First-principles data

Q: What does PBEsol give for Ru6TaW in No. 123?
A: The density of states N(E) averaged over approximately EF ± 0.2 eV is 1.014 states/eV per atom.

Q: What does RPBE give for Hf4ZrC2N3 in Imm2 (+1.5% biaxial strain in the (001) plane)?
A: The density of states N(E) averaged over approximately EF ± 0.2 eV is 0.242 states/eV per atom.

Q: What does r2SCAN give for CoNiSi4 in No. 166 (-1% biaxial strain in the (0001) plane)?
A: The density of states N(E) averaged over approximately EF ± 0.2 eV is 0.165 states/eV per atom, the E(ε) − E(0) is 3.320 meV per atom and the average in-plane stress (tensile positive) is -4.226 GPa.

Task: estimate the LDA result for palladium in No. 166.
Answer: density of states N(E) averaged over approximately EF ± 0.2 eV 2.239 states/eV per atom and average band velocity magnitude at EF 2.370 10⁵ m/s

Q: What does GFN1-xTB (tight binding) give for Pt2Se6Ti in No. 164 (-1.2% uniaxial strain along [1-100])?
A: The density of states N(E) averaged over approximately EF ± 0.2 eV is 1.033 states/eV per atom, the E(ε) − E(0) is -8.092 meV per atom and the applied uniaxial stress (σ > 0 for tension) is -3.156 GPa.

Task: estimate the RPBE result for MoN2O2Y2 in No. 187.
Answer: density of states N(E) averaged over approximately EF ± 0.2 eV 0.219 states/eV per atom and largest atomic spin magnetic moment 0.460 Bohr magnetons

Task: estimate the PBE result for FLi2N in No. 187.
Answer: density of states N(E) averaged over approximately EF ± 0.2 eV 0.108 states/eV per atom

Task: estimate the SCAN result for MoS4Sn in No. 10.
Answer: density of states N(E) averaged over approximately EF ± 0.2 eV 0.380 states/eV per atom

Q: What does PBE give for PdCuAuAl in F-43m (at 5 GPa)?
A: The density of states N(E) averaged over approximately EF ± 0.2 eV is 0.317 states/eV per atom and the average band velocity magnitude at EF is 11.08 10⁵ m/s.

Task: estimate the WC result for Co6NbW in No. 187.
Answer: density of states N(E) averaged over approximately EF ± 0.2 eV 0.944 states/eV per atom

Q: What does RPBE give for Fe2NiPt in No. 10?
A: The density of states N(E) averaged over approximately EF ± 0.2 eV is 0.890 states/eV per atom, the average band velocity magnitude at EF is 3.136 10⁵ m/s, the spin polarization around the Fermi energy is -62.56 % and the largest atomic spin magnetic moment is 2.874 Bohr magnetons.

Task: estimate the PBEsol result for Co7Rh in No. 12.
Answer: density of states N(E) averaged over approximately EF ± 0.2 eV 1.235 states/eV per atom, spin polarization around the Fermi energy -59.31 % and largest atomic spin magnetic moment 1.731 Bohr magnetons

Task: estimate the r²SCAN+SOC result for Y3ScHg4 in Im-3m.
Answer: density of states N(E) averaged over approximately EF ± 0.2 eV 0.775 states/eV per atom

Task: estimate the PBEsol result for CGeSi2 in No. 160 (+4.5% biaxial strain in the (0001) plane, other dimensions held).
Answer: density of states N(E) averaged over approximately EF ± 0.2 eV 0.071 states/eV per atom, E(ε) − E(0) 42.42 meV per atom and average in-plane stress (tensile positive) 8.787 GPa

Experiment gives AuMn (distorted CsCl type, P4/mmm) an ordered moment of 3.5 μB (for Mn).
Task: estimate the PBEsol result for AuMn in No. 221 (remark: not the ground state).
Answer: density of states N(E) averaged over approximately EF ± 0.2 eV 0.630 states/eV per atom, average band velocity magnitude at EF 6.031 10⁵ m/s, spin polarization around the Fermi energy -50.65 % and largest atomic spin magnetic moment 3.807 Bohr magnetons

Q: What does PBE give for Au2SiP2 in Cmcm (at 1.5 GPa)?
A: The density of states N(E) averaged over approximately EF ± 0.2 eV is 0.331 states/eV per atom.